Calculated properties

| compound | symmetry | system | theory | remark | result |
|---|---|---|---|---|---|
| Cr2 N4 Ta1 Ti1 | Cm, no. 8 | - | DFT-r2SCAN | - | formation energy -1.15 eV per atom |
| As2 C1 Sc4 | I4/mmm, no. 139 | with the lattice vectors of Sc4CSb2 | PET-OMat-S (machine-learned potential) | - | bulk modulus 42 GPa |
| Rb4HgP2 | R-3m | - | vdW-DF-cx | - | lowest optical phonon at the zone centre (negative if imaginary) 37.75 cm⁻¹ |
| As1 Au1 Sr1 | P-6m2, no. 187 | P = 0.5 GPa | r²SCAN+D4 | - | density of states within about 0.2 eV of the Fermi level 0.056 states/eV per atom |
| Ga2TaSbO8 | Cmmm | - | mBJ | doubtful | electron effective mass 0.74 electron masses |
| Cd1 I2 | - | two-dimensional crystal | DFT-r2SCAN | - | electron affinity 3.77 eV |
| Hf1 N4 Ti1 V2 | Pmm2, no. 25 | -1.6% [001] uniaxial strain | DFT-r2SCAN | - | longest distance from Ti to its first shell of neighbours 2.198 Å; mean transverse strain 0.402 % |
| Rh4AuIn3 | P4/mmm | - | BEEF-vdW | - | formation energy -0.30 eV per atom |
| ordered SnS1.5Se0.5 | P1, no. 1 | - | r²SCAN+D3(BJ) | - | energy relative to the P-1 order 2.015 meV/atom |
| Hf2 Ir3 Ru3 Sc3 Zr1 | Imm2, no. 44 | (010) biaxial strain, ε = -2.25% | MACE-MPA-0 (machine-learned potential) | - | energy relative to the unstrained cell 17.75 meV/atom; mean in-plane stress, positive in tension -7.747 GPa |
| Co7 Ru1 Ta4 | P2/m, no. 10 | - | GAM | - | magnetic moment 0.62 μB per atom |
| Se2 Ti1 | R-3m, no. 166 | - | rMS-RPBEl | - | density of states within about 0.2 eV of the Fermi level 0.240 states/eV per atom; mean Fermi velocity 3.464 10⁵ m/s |
| InAu2Sb | P21/m | - | PET-OMat-S (machine-learned potential) | - | lowest optical phonon at the zone centre (negative if imaginary) 36.53 cm⁻¹ |
| Au1 Bi2 La1 Zn1 | P3m1, no. 156 | - | PET-OMat-S (machine-learned potential) | - | elastic constant C44 14.53 GPa; Poisson's ratio (Hill average) 0.319; longitudinal speed of sound in a polycrystal 2.679 km/s; transverse speed of sound in a polycrystal 1.381 km/s; elastic Debye temperature 147.0 K |
| C6 Si3 Ti2 V1 | P3m1, no. 156 | P = 6 GPa | DFT-r2SCAN | - | density of states within about 0.4 eV of the Fermi level 0.269 states/eV per atom |
| Heusler FeCo2Ge | - | (001) biaxial strain, ε = +2% | DFT (LDA) | - | volume 11.0 Å³ per atom |